Computed values

Task: estimate the r2SCAN+U result for Rb2Li3Mn3O8 (F222).
Answer: volume 19 Å³ per atom

Q: What does r2SCAN+rVV10 give for TaF₃ (P6₃/mmc, no. 194) (no spin)?
A: The volume is 15 Å³ per atom.

Q: What does PBE give for ordered Cs₀.₅Rb₀.₅ (Fm3̄m, no. 225)?
A: The volume is 114 Å³ per atom.

Q: What does r2SCAN+U give for Co₃Fe₆Ga₃O₁₆ (R3m, no. 160)?
A: The volume is 11 Å³ per atom.